First-principles data

Crystal	System	Theory	Remark	Result
vapor-phase conversion of IrH(PF<sub>3</sub>)<sub>3</sub> into IrH<sub>2</sub>Cl(PF<sub>3</sub>)<sub>3</sub> via HCl oxidative addition	-	PBE0-D3(BJ)//ωB97X-D3(BJ)	the same calculation in ωB97M-V missed its lab check on activation energies	activation enthalpy ΔH‡ at 298 K for the singlet pathway from isolated reactants -9.3 kJ/mol
protolytic elimination of CH<sub>4</sub> from Sn(CH<sub>3</sub>)<sub>3</sub>(NH<sub>2</sub>) + NH<sub>3</sub> to form Sn(CH<sub>3</sub>)<sub>2</sub>(NH<sub>2</sub>)<sub>2</sub> in the gas phase	-	ωB97M-V//ωB97X-D3(BJ)	this method missed its lab check on activation energies	activation enthalpy ΔH‡ at 298 K for the singlet pathway from isolated reactants 159.6 kJ/mol
gas-phase ligand-exchange reaction SiCl(CH<sub>3</sub>)<sub>3</sub> + GeH<sub>4</sub> → SiH(CH<sub>3</sub>)<sub>3</sub> + GeH<sub>3</sub>Cl	-	ωB97M-V//ωB97X-D3(BJ)	not checked against measurements	activation enthalpy ΔH‡ at 298 K for the singlet pathway from isolated reactants 208.8 kJ/mol
the gas-phase protolysis GaHF2 + H2 → GaH2F + HF	-	r2SCAN-D4//ωB97X-D3(BJ)	the same calculation in ωB97M-V missed its lab check on activation energies	activation enthalpy ΔH‡ at 298 K for the singlet pathway from isolated reactants 90.2 kJ/mol
protolytic elimination of CH<sub>4</sub> from Ti(CH<sub>3</sub>)Cl<sub>3</sub> + CH<sub>3</sub>OH to form Ti(CH<sub>3</sub>O)Cl<sub>3</sub> in the gas phase	-	r2SCAN-D4//ωB97X-D3(BJ)	the same calculation in ωB97M-V missed its lab check on activation energies	activation enthalpy ΔH‡ at 298 K for the singlet pathway from isolated reactants 11.4 kJ/mol
protolytic elimination of C<sub>2</sub>H<sub>6</sub> from Al(C<sub>2</sub>H<sub>5</sub>)<sub>3</sub> + CH<sub>3</sub>CH<sub>2</sub>OH to form Al(CH<sub>3</sub>CH<sub>2</sub>O)(C<sub>2</sub>H<sub>5</sub>)<sub>2</sub> in the gas phase	-	PW6B95-D3(BJ)//ωB97X-D3(BJ)	the same calculation in ωB97M-V missed its lab check on activation energies	activation enthalpy ΔH‡ at 298 K for the singlet pathway from isolated reactants -27.0 kJ/mol
gas-phase ligand exchange Cu(P(CH3)3)(acac) + Zn(C2H5)2 → Cu(P(CH3)3)(C2H5) + Zn(C2H5)(acac)	acac: acetylacetonate	r2SCAN-D4//ωB97X-D3(BJ)	not checked against measurements; the saddle lies below the separated products; a lower saddle may exist	activation enthalpy ΔH‡ at 298 K for the singlet pathway from isolated reactants -24.7 kJ/mol
gas-phase protolysis Pt(CH2CHCH2)2 + CH3C(O)OH → Pt(CH2CHCH2)(CH3C(O)O) + CH3CHCH2	-	ωB97M-V//ωB97X-D3(BJ)	this method missed its lab check on activation energies; part of the path wasn't followed, so the barrier may be higher	activation enthalpy ΔH‡ at 298 K for the singlet pathway from isolated reactants 54.5 kJ/mol
gas-phase protolysis SiCl(CH<sub>3</sub>)<sub>2</sub>(N(CH<sub>3</sub>)<sub>2</sub>) + HCl → SiCl<sub>2</sub>(CH<sub>3</sub>)(N(CH<sub>3</sub>)<sub>2</sub>) + CH<sub>4</sub>	-	PBE0-D3(BJ)//ωB97X-D3(BJ)	the same calculation in ωB97M-V missed its lab check on activation energies	activation enthalpy ΔH‡ at 298 K for the singlet pathway from isolated reactants 139.1 kJ/mol
protolytic elimination of H<sub>2</sub> from GeH<sub>4</sub> + H<sub>2</sub>O<sub>2</sub> to form GeH<sub>3</sub>OOH in the gas phase	-	ωB97M-V//ωB97X-D3(BJ)	this method missed its lab check on activation energies	activation enthalpy ΔH‡ at 298 K for the singlet pathway from isolated reactants 176.2 kJ/mol
gas-phase ligand-exchange reaction SnHCl<sub>3</sub> + SiH<sub>4</sub> → SnH<sub>2</sub>Cl<sub>2</sub> + SiH<sub>3</sub>Cl	-	PBE0-D3(BJ)//ωB97X-D3(BJ)	not checked against measurements	activation enthalpy ΔH‡ at 298 K for the singlet pathway from isolated reactants 126.4 kJ/mol
the gas-phase protolysis Sc(Me-amd)3 + CH3OH → Sc(Me-amd)2(CH3O) + HMe-amd	HMe-amd: N,N'-dimethylacetamidine, Me-amd: N,N'-dimethylacetamidinate	PBE0-D3(BJ)//ωB97X-D3(BJ)	the same calculation in ωB97M-V missed its lab check on activation energies; the saddle lies below the separated products	activation enthalpy ΔH‡ at 298 K for the singlet pathway from isolated reactants -52.6 kJ/mol
gas-phase reaction of Ta((CH<sub>3</sub>)<sub>3</sub>CN)(N(CH<sub>3</sub>)<sub>2</sub>)3 with SiH<sub>2</sub>Cl<sub>2</sub> giving Ta((CH<sub>3</sub>)<sub>3</sub>CN)(N(CH<sub>3</sub>)<sub>2</sub>)2(SiHCl<sub>2</sub>) and HN(CH<sub>3</sub>)<sub>2</sub>	-	ωB97M-V//ωB97X-D3(BJ)	not checked against measurements	activation enthalpy ΔH‡ at 298 K for the singlet pathway from isolated reactants 88.2 kJ/mol
protonolysis channel of the gas-phase RhF<sub>6</sub> + CH<sub>3</sub>CH(CH<sub>3</sub>)OH reaction leading to Rh(CH<sub>3</sub>CH(CH<sub>3</sub>)O)F<sub>5</sub> + HF	-	PW6B95-D3(BJ)//ωB97X-D3(BJ)	the same calculation in ωB97M-V missed its lab check on activation energies	ΔH‡(298 K) from separated reactants on the quartet surface -49.5 kJ/mol
gas-phase ligand-exchange reaction NbF<sub>5</sub> + GeH<sub>4</sub> → NbHF<sub>4</sub> + GeH<sub>3</sub>F	-	CCSD(T)//ωB97X-D3(BJ)	not checked against measurements; the saddle lies below the separated products; its basis overbinds saddles with such heavy atoms, so the barrier is probably too low	activation enthalpy ΔH‡ at 298 K for the singlet pathway from isolated reactants 101.2 kJ/mol
formation of Ir(N(CH3)2)Cl2 and SiH3Cl from IrCl3 and SiH3N(CH3)2 by gas-phase ligand exchange	-	ωB97M-V//ωB97X-D3(BJ)	not checked against measurements; strong spin-orbit coupling is left out	TS enthalpy relative to isolated reactants (triplet surface, T = 298 K) -77.4 kJ/mol